Co2Sb3 (No. 167)
functional: r²SCAN+rVV10
atomic volume: 18.9 Å^3/atom

monoclinic magnesium tungstate, substitutional vanadium impurity at the Mg site, 1/4 substitution
functional: DFT (PBEsol)
substitution energy: 2.13 eV

Cs2YbBrCl3 (No. 71)
functional: r2SCAN meta-GGA
electron effective mass: 0.42 m_e

LiAgHgBr4 (No. 82)
functional: HSE06 hybrid DFT
enthalpy of formation: -0.92 eV per atom

AgAl(100) (No. 123), 12.8 Å thick film
functional: MACE-MPA-0 (machine-learned potential)
surface formation energy: 0.79 J/m²

Rb2LiRhBr6 (P-3m1), (10-10) surface, 18.9 Å film
functional: DFT (PBEsol)
surface formation energy: 0.10 J/m²

CaRhBi2(100) (No. 129), 9.0 Å thick film
functional: r²SCAN+D3(BJ)+SOC
calculated band gap: 0.00 eV

β-MoSi2 (P6222), Ru substituting for Si, 1 in 18
functional: DFT (PBEsol)
substitution energy: 2.12 eV

K2PdNiH6(11-20) (No. 164), 8.4 Å thick film
functional: r2SCAN meta-GGA
slab thickness between the outermost nuclei: 7.456 Å
smallest interatomic separation: 1.558 Å

vanadium (No. 229), substitutional Pt impurity, x_Pt = 6.25%
functional: WC
density of states N(E) averaged over approximately EF ± 0.4 eV: 1.359 states/eV per atom

La2Au4Ga3Si (No. 115), neutral La antisite on the Ga site (4-fold site), 30-atom supercell, referenced to the pure elements
functional: HSE06 hybrid DFT
remark: doubtful: it includes the strain energy of another functional's geometry
defect formation energy: 1.03 eV

MoCoNi2Si5 (No. 44)
functional: MS1
remark: doubtful: it includes the strain energy of another functional's geometry
enthalpy of formation: -0.18 eV per atom

SnGe4Se3Te2 (I4mm)
functional: r2SCAN meta-GGA
calculated band gap: 0.38 eV

CuBiS2(100) (No. 43), 9.5 Å thick film
functional: HSE06 hybrid DFT
calculated band gap: 1.54 eV
expt.: bulk CuBiS2 (Pnma): band gap 1.65 eV (approximate value)

HgZn3S3Se (No. 156), substitutional Al impurity at the Zn site (site 6 of 6), 1/18 substitution
functional: DFT (PBEsol)
calculated electronic gap between occupied and empty levels: 0.000 eV

arsenic trioxide (No. 5), 2D sheet, 3-layer-thick film
functional: DFT-LDA
EA: 2.56 eV